DD-PBE0 on HSE06 geometries predicts that Ca on Zr's site next to N on O's site in monoclinic ZrO2 (P21/c) (charge +2, spin 1/2, on the O site with 3 Zr at a mean 2.09 Å, about C1 symmetry, nucleus: Zr with 7 O at 2.03 to 2.27 Å and 1 N at 2.58 Å, 2.58 Å from the atom with the most spin) (remark: the isotropic part lacks core polarization) has an axial ⁹¹Zr hyperfine coupling b (A∥ = a + 2b) of -1.30 MHz.